Simulation summary

SrCaScRuO6 (P21) by HSE06 → theoretical band-gap energy 2.2 eV
MgTeO3 (magnesium tellurite) (#148) by r2SCAN+rVV10 → ΔE vs. competing phases 25 meV per atom
Ba2OsC2 (#139) by r2SCAN (remark: the magnetic order is undecided) → maximum on-site magnetic moment 0.39 μB, net magnetization 0.18 T, Fermi-level spin polarization magnitude 100 %
LiAt (lithium astatide) (#216) by r2SCAN+rVV10 → formation energy from the elements -1.1 eV atom⁻¹
Sr2In3N2 (#12) by r2SCAN → crystal density 6.08 g/cm³, ΔE vs. competing phases 73 meV per atom, E_coh per atom 3.41 eV atom⁻¹, DOS at EF 0.04 per eV per atom
Mg2MnRuN4 (#12) by r2SCAN → maximum on-site magnetic moment 2.62 μB, net magnetization 0.00 T, Fermi-level spin polarization magnitude 0.00 %, energy gain of the FM state over the most stable alternative spin configuration -31 meV per magnetic atom
Ca4Mg3H14 (#189) by HSE06 → theoretical Eg^dir 4.28 eV
Zn2Sc2O5 (P63/mmc) by r2SCAN → magnetic moment per atom 0.0 Bohr magnetons per atom
Rb6Ti7Te14 (P-3) by r2SCAN → V/N 33 Å3/atom
YFeRhGe2 (#129) by r2SCAN → formation energy from the elements -0.7 eV atom⁻¹
FeTi2O6 (P42/mnm) by r2SCAN+U → crystal density 4.40 g/cm³, ΔE vs. competing phases 92 meV per atom
Au3SbS3 (#161) by r2SCAN+rVV10 → crystal density 8.74 g/cm³, E_coh per atom 3.50 eV atom⁻¹
MoOBr2 (molybdenum oxydibromide) (#132) by r2SCAN+U+rVV10 → magnetic moment per atom 0.0 Bohr magnetons per atom
TiMoCo2Ge2 (#112) by HSE06 → theoretical Eg^dir 1.24 eV
SrCo2GeO6 (#12) by r2SCAN+U → formation energy from the elements -1.9 eV atom⁻¹
Cr2MnGe (#123) by r2SCAN → magnetic moment per atom 0.9 Bohr magnetons per atom